Simulation summary

| crystal | space group | system | theory | result |
|---|---|---|---|---|
| CaAl2Ge2 | P-3m1 | constrained to the YAl2Ge2 lattice | rev-vdW-DF2 | softest optical mode frequency at q = 0 (negative if unstable) 83.34 cm-1 |
| Fr2Li3Cl5 | C2/m | - | PBEsol | softest optical mode frequency at q = 0 (negative if unstable) 31.99 cm-1; mean high-frequency relative permittivity 2.816; directionally averaged long-wavelength refractive index 1.678 |
| AgSbTe | C2/c | - | r²SCAN | softest optical mode frequency at q = 0 (negative if unstable) 32.69 cm-1; lattice thermal conductivity (κ_xx + κ_yy + κ_zz)/3 at room temperature 1.195 W/m·K; direction-averaged lattice contribution to the thermal conductivity at room temperature with every element isotopically pure 1.199 W/m·K |
| Hf2IrAg | P4/mmm | - | r²SCAN | softest optical mode frequency at q = 0 (negative if unstable) -55.67 cm-1 |
| TaPd2 | Immm | (100) in-plane biaxial strain of -1.5% | r²SCAN | softest optical mode frequency at q = 0 (negative if unstable) 121.9 cm-1 |
| ordered AlAs0.25Sb0.75 | I-42m | - | vdW-DF2 | softest optical mode frequency at q = 0 (negative if unstable) 75.28 cm-1 |
| NaAlSe2 | C2/c | -1.6% biaxial strain in the (001) plane | PBEsol | softest optical mode frequency at q = 0 (negative if unstable) 65.97 cm-1 |
| CaMg2H6 | P4/mmm | (110) in-plane biaxial strain of +2.4% | LDA | softest optical mode frequency at q = 0 (negative if unstable) 128.7 cm-1; mean high-frequency relative permittivity 4.151; directionally averaged long-wavelength refractive index 2.037 |
| SbB4P3As2 | R3m | at 6 gigapascals | PBEsol | softest optical mode frequency at q = 0 (negative if unstable) 45.00 cm-1 |
| In2Te5 | I4/m | -1.5% biaxial strain in the (001) plane | r²SCAN | softest optical mode frequency at q = 0 (negative if unstable) 45.50 cm-1; mean high-frequency relative permittivity 12.01; directionally averaged long-wavelength refractive index 3.466 |
| Sr2NCl | P6_3/mmc | - | PBEsol | softest optical mode frequency at q = 0 (negative if unstable) 42.10 cm-1; lattice thermal conductivity (κ_xx + κ_yy + κ_zz)/3 at room temperature 3.741 W/m·K; lattice thermal conductivity perpendicular to the c axis at room temperature 4.690 W/m·K; lattice contribution to the c-axis thermal conductivity at room temperature 1.844 W/m·K; direction-averaged lattice contribution to the thermal conductivity at room temperature with every element isotopically pure 3.800 W/m·K |
| Sr2CN2F2 | P-3m1 | - | r²SCAN | softest optical mode frequency at q = 0 (negative if unstable) 69.76 cm-1 |
| Mn2P | I4/mcm | - | PET-OMat-S (machine-learned potential) | softest optical mode frequency at q = 0 (negative if unstable) 167.3 cm-1 |
| BaSrNiGa | R3m | at 2 gigapascals | HSE06 | softest optical mode frequency at q = 0 (negative if unstable) 50.36 cm-1 |
| GeNb3C3Sn | Amm2 | - | PBEsol | softest optical mode frequency at q = 0 (negative if unstable) 68.81 cm-1 |
| NaCl-type InSe | - | (001) in-plane biaxial strain of +2.25% | HSE06 | softest optical mode frequency at q = 0 (negative if unstable) 51.25 cm-1 |